Computed values

When gaseous BBr3(OMe2)⁻ (doublet, in loosely held pieces, anion of: tribromo(dimethyl ether)boron) is calculated with ωB97X-D3(BJ), the shortest boron–bromine distance is 2.024 angstrom and the B–O interatomic distance is 1.399 angstrom.

We ran PBE0-D3(BJ) on gaseous BBr3(OH2) and found that its smallest B-Br interatomic distance, central atom to ligand is 1.954 angstrom, its longest B-Br bond length, centre to ligand is 1.989 angstrom, its interatomic distance between the central boron atom and the oxygen atom of the ligand is 1.629 angstrom, its intrinsic atomic orbital (IAO) charge of the central B atom is 0.04 e and its central-atom B charge from Bader charge analysis is 1.67 e.

When gaseous BBr3(PMe3)⁻ (doublet, in loosely held pieces, anion of: tribromo(trimethylphosphine)boron) is calculated with ωB97X-D3(BJ), the shortest boron–bromine distance is 1.968 angstrom and the B–P interatomic distance is 1.877 angstrom.